Calculated properties

When Pt2GeSi [Pmc21] is calculated with revPBE, the density of states within about 0.4 eV of the Fermi level is 0.252 states/eV per atom.
We ran HSEsol on a 2D slab of SnBiSbTe4 (bilayer, one layer rotated by 180°, Te over deeper-lying Te) and found that its computed smallest direct gap is 0.703 eV.
We ran optB86b-vdW on InAlO3 [Cm] and found that its mean electron effective mass is 0.28 m_e.
When Hf3CN [R-3] is calculated with DFT-PBEsol (remark: doubtful), the volume is 13.9 Å³/atom.
When NbTiN2 [P-3m1] is calculated with PW91, the formation energy is -1.27 eV/atom.
When Ga2AlInAs2Sb2 [Pm] (SL with (m, n) = (2, 2)) is calculated with DFT-PBEsol, the mean distance from Al to its 4 nearest neighbours is 2.553 Å and the mean distance from In to its 4 nearest neighbours is 2.685 Å.
When InGaSb2 [C222] is calculated with DFT-PBEsol, the density of states within about 0.4 eV of the Fermi level is 0.394 states/eV per atom.
When Sn2SiGeC4 [P3m1] (2 + 2 superlattice) is calculated with PET-OMat-S (machine-learned potential), the volume is 13.9 Å³/atom.
We ran SevenNet-0+D3(BJ) (machine-learned potential) on AlInGa2SbAs3 [R3m] (SL with (m, n) = (2, 2)) and found that its formation energy is -0.22 eV/atom.
When a 2D slab of WTe2 is calculated with hybrid DFT (HSE06) (remark: doubtful: the step to a band edge, which was taken from another method's bands, may not hold here), the electron affinity is 3.40 eV.
When MgZnO2 [P-4m2] (3 + 3 superlattice) is calculated with rigid-ion Morse (force field), the volume is 11.9 Å³/atom.
We ran DFT-PBE on YAl2SiGe [P3m1] (SL with (m, n) = (1, 1)) and found that its density of states within about 0.4 eV of the Fermi level is 0.303 states/eV per atom.
We ran DFT (r2SCAN) on Al3Ga3Sb2As4 [Pm] (1 + 1 superlattice) (remark: doubtful: the gap is so narrow that the bands may be inverted) and found that its hole mass (harmonic mean over directions) is 0.142 m_e.
We ran DFT-PBEsol on IrCo2Pt [C2/m] and found that its net magnetic moment is 0.99 μB/atom.
We ran DFT-PBE on SnPbZrRuO6 [R3m] (SL with (m, n) = (2, 2)) and found that its volume is 13.8 Å³/atom.
When NbMoSe2S2 [P3m1] (SL with (m, n) = (2, 2)) is calculated with DFT-PBEsol (remark: doubtful), the density of states within about 0.4 eV of the Fermi level is 0.384 states/eV per atom.